Calculated properties

Pt3Mo (Pmmn), (100)-plane biaxial strain: +1.6% | HISS | energy relative to the unstrained cell 12.61 meV/atom | mean in-plane stress, positive in tension 8.142 GPa